Simulation summary

Crystal & Space group & System & Theory & Remark & Result \\
\hline
WSi2 & I4/mmm & C11b structure, under a constant hydrostatic pressure of 8 GPa, in shear on (110) along [1-11], other stresses relaxed, stress and strain counted from the hydrostatic state & r2SCAN & - & volume strain εV under 1.4% applied shear strain 0.0 %; volume strain εV under 3.5% applied shear strain 0.1 %; volume strain εV under 7% applied shear strain 0.3 %; volume strain εV under 10.5% applied shear strain 0.6 %; volume strain εV under 14% applied shear strain 1.1 %; volume strain εV under 17.5% applied shear strain 1.7 % \\
Sc adatom on free-standing graphene with a divacancy & - & - & r2SCAN+rVV10 & not checked against measurements; leaving the opening costs more & permeation barrier across the sheet, referenced to the landing site 1.08 eV \\
silicon-doped HfO2 in the polar Pca2_1 phase, Si on 6.25% of cation sites & - & (111) film at 0% biaxial strain, one quasi-random Hf30Si2O64 cell & r2SCAN+rVV10 & - & ⟨Z*⟩ of Si 4.36 e; ⟨Z*⟩ of Hf 5.18 e; ⟨Z*⟩ of O -2.56 e \\
gas-phase dissociative electron attachment e⁻ + MoF5(SMe) → MoF4(SMe) + F⁻ & - & - & B2GP-PLYP-D3(BJ)//ωB97X-D3(BJ) & not checked against measurements & thermodynamic threshold (T = 0 K) -0.13 eV \\
single Sr atom on freestanding pristine monolayer 1H-MoTe2 & - & - & HSE06+rVV10 on r2SCAN+rVV10 geometries & not checked against measurements; assumes that the spin changes freely & permeation barrier across the sheet, referenced to the landing site 2.60 eV \\
unsupported (101) nanosheet comprising 3 cationic layers of orthorhombic Pca21-HfO2 & - & polar axis c, bare, faces named by its polarization as cut & HSE06 on r2SCAN+rVV10 geometries & not checked against measurements & parent bulk phase energy with the monoclinic (P21/c) bulk set to zero 72.4 meV per cation \\
beta-Si3N4 & P63/m & B replacing N, on the 2c site with 3 Si neighbours at a mean 1.73 Å & HSE06 & the host's gap may be too narrow & E(+/0) - E_VBM 0.79 eV; E_CBM - E(+/0) 4.98 eV; E(0/−) - E_VBM 3.70 eV; E_CBM - E(0/−) 2.06 eV; E(−/2−) - E_VBM 4.77 eV; E_CBM - E(−/2−) 0.99 eV \\
MoI3 adsorbed on the (110) facet of tetragonal-phase MoSi2 terminated by molybdenum and silicon & - & - & RPBE//rev-vdW-DF2 & the same calculation in rev-vdW-DF2 missed its lab check on binding energies & ΔG of adsorption at 200 °C and a pressure of 10 Pa, harmonic adsorbate model -2.32 eV; ΔG of adsorption at 300 °C and a pressure of 10 Pa, harmonic adsorbate model -2.02 eV; ΔG of adsorption at 400 °C and a pressure of 10 Pa, harmonic adsorbate model -1.72 eV \\
clean NiAl(110) & - & O atom (bonded to C; O-C 1.14 Å; one of 2 alike) of intact adsorbed Ni(CO)4, coverage 1.08 per nm² & RPBE ΔSCF on r2SCAN+rVV10 geometries & not checked against measurements; partly dissociated, with a bond stretched by over 18%; at best metastable, as a reacted form is lower & O 1s core-level shift (CLS) from O bound to C in gas-phase Ni(CO)4 after conversion to the vacuum scale by adding the adsorbate-free surface's work function -2.45 eV \\
second intermediate in the aqueous cleavage of the Ge-Ge bond of GeH2(OH)-GeH3 (a cluster model of germanium) by F⁻ & - & 3 further explicit waters, etchant at 1 mol/L, associative path; at this point: with the bond broken and a new group on the center & ωB97M-V/SMD//B3LYP-D4 & - & IAO-derived charge of the germanium center 1.23 e; IAO-derived partial atomic charge on the Ge being displaced -0.37 e; Ge-F Wiberg bond order (new bond) 0.56 \\
Nb5Te4 & I4/m & r2SCAN structure & PBEsol & - & Sharvin conductance per unit area through the (001) plane 0.402 ×10¹⁵ S/m²; Sharvin conductance per unit area through the (100) plane 0.263 ×10¹⁵ S/m²; Sharvin conductance per unit area through the (110) plane 0.264 ×10¹⁵ S/m²; Sharvin conductance per unit area through the (101) plane 0.386 ×10¹⁵ S/m²; Sharvin conductance per unit area through the (111) plane 0.374 ×10¹⁵ S/m² \\
amorphous TiO2 with 4.1 OH/nm², functionalized by O-H* + MoOF4 → O-MoOF3* + HF & - & reaction MoOF3* + H2 → MoHF3(OH)*, 1.46 nm² cell, gas at 10 Pa & transition-state theory on rev-vdW-DF2//r2SCAN+rVV10 & not checked against measurements; one patch of a glass that a learned potential made; the reference surface relaxed to a lower form; with estimated vibrations & log10 of the surface reaction rate constant relative to the adsorbed state, k in s⁻¹, T = 250 °C -4.8 \\
non-crystalline InGaZnO4 formed by cooling at 3 kelvin per picosecond & - & Zn atom (bonded to 4 O; 3.66 Å from the defect) at interstitial H (charge +1; as a hydroxyl; nearest metals Ga at 2.3 Å, Zn at 2.4 Å, Zn at 2.5 Å, Ga at 2.6 Å and Zn at 3.2 Å) & r2SCAN & such values missed their lab check; a learned potential made the glass & C_Q (e²qQ/h) of ⁶⁷Zn -16.8 MHz; asymmetry ηQ of the quadrupole coupling tensor 0.35 \\
gaseous SnCl(OEt)⁺ & - & doublet, cation of: chloro(ethoxo)tin & ωB97X-D3(BJ) & - & tin–chlorine distance 2.296 Å; tin–oxygen distance 2.263 Å; Cl–Sn–O interatomic angle 89 degrees \\
gaseous Cu(dmap)2⁺ & - & cation of: bis(1-dimethylamino-2-propoxo)copper & ωB97M-V//ωB97X-D3(BJ) & - & spin degeneracy of the electronic ground state 1 \\
Si(CH3)2(N(C(CH3)(NCH3))(CH3)) surface species on the Ir (111) facet & - & - & rev-vdW-DF2 & - & minimum bond length from adsorbed-species nitrogen to surface iridium 2.09 Å; minimum bond length from adsorbed-species silicon to surface iridium 2.33 Å; d_max(C-N) within the adsorbate 1.50 Å; C–C bond distance in the adsorbate 1.51 Å; intramolecular N–Si bond length of the adsorbed species 1.96 Å; d_max(Si-C) within the adsorbate 1.90 Å \\